LDA predicts that potassium tetrafluoroaluminate(1 0 0) surface (space group I-4m2) (7.3 Å thick film) has an ionization potential (IP) of 9.38 eV.